DFT results

crystal & case & method & remark & rigid dissociation energy for loss of neutral F (no atoms relaxed) [eV] \\
\hline
F-terminated Si(100)-(2×1) (one F per dimer atom) & recoil ejection of F from the surface, topmost F, bonded to 1 surface Si atom, initial velocity along the outward normal, 1.18 nm² supercell, T = 0 K & r2SCAN & this method missed its lab check on differences between elements' cohesive energies & 5.72 \\